Calculated properties

r2SCAN meta-GGA gives Sr10Cu5W4MoO30 (space group I4/m) an energy above the convex hull of 28 meV/atom, a cohesive energy of 5.69 eV atom⁻¹, a ρ of 6.71 g/cc and a spin-orbit-corrected formation energy per atom of -2.480 eV atom⁻¹.
r2SCAN+rVV10 predicts that CeHgRbTe₃ (space group #63) has a magnitude of the Ce spin magnetic moment with spin-orbit coupling of 1.05 μ_B.
r2SCAN meta-GGA predicts that GaHfTi₂ (space group #123) has a heat of formation of -0.3 eV atom⁻¹.
r2SCAN meta-GGA predicts that Co3Pt (space group I4/mmm) has a mean atoms-in-molecules (AIM) charge on Co of 0.31 e and a mean atoms-in-molecules (AIM) charge on Pt of -0.94 e.
r2SCAN meta-GGA gives Zr3NiPt2ZnIn2 (space group Amm2) a bare Drude plasma energy of 3.03 eV, a lowest principal unscreened plasma frequency of 0.97 eV, a lowest-energy plasmon of 13.78 eV, a solar-weighted absorptance of an optically thick sample of 44 %, a daylight transmittance of a 10 nm film of 18 % and a spectral width of the indefinite-permittivity range of 0.48 eV.
r2SCAN meta-GGA gives Au₂Ga (space group #11) an absorption cross section per unit volume of a small sphere in water from 400 to 700 nm of 16 μm²/μm³ and an absorption cross section per unit volume of a small sphere in water from 700 to 1350 nm of 3.8 μm²/μm³.
r2SCAN+U gives AcAlNpO6 (space group P312) a V_zz(O) of -2.24 ×10²¹ V/m², an asymmetry parameter η of the O EFG tensor of 0.79, a magnitude of the O quadrupole coupling constant of 1.38 MHz and a highest-frequency O NQR line of 0.379 MHz.
r2SCAN meta-GGA gives As₂Sb₃Sc₆Se (space group #12) an absorption cross section per unit volume of a small sphere in water from 400 to 700 nm of 12 μm²/μm³ and an absorption cross section per unit volume of a small sphere in water from 700 to 1350 nm of 5.6 μm²/μm³.
r2SCAN + SOC predicts that CoCr₅V₆ (space group #71) has an orbital magnetic moment of cobalt with spins along the b axis of 0.046 μ_B and an orbital moment of Co for c-axis magnetisation of 0.048 μ_B.
r2SCAN meta-GGA predicts that Ge₆Mn₆Sr (space group #65) has a number of electrons in occupied 3d states per Mn atom of 5.6, a band center ε_3d − E_F of occupied Mn states of -3.09 eV, a number of electrons in occupied 4s states per Ge atom of 1.6, a band center ε_4s − E_F of occupied Ge states of -8.75 eV, a number of electrons in occupied 4p states per Ge atom of 3.2 and a band center ε_4p − E_F of occupied Ge states of -3.19 eV.
r2SCAN+rVV10 gives Ac₂Li₃Se₆Y (space group #12) an average Bader volume of Li of 4.1 Å³, an average Bader volume of Y of 15.3 Å³, an average Bader volume of Ac of 25.0 Å³ and an average Bader volume of Se of 37.0 Å³.
r2SCAN shifted to the HSE06 gap gives orthorhombic calcium metaplumbate a calculated optical absorption onset relative to E_g of 0.39 eV, an E_onset (direct absorption, α = 10/μm) of 2.62 eV, a direct contribution to the absorption coefficient at 589 nm of 1.1 per μm and a photovoltaic efficiency limit of a 0.5 μm film from direct optical transitions of 16.2 %.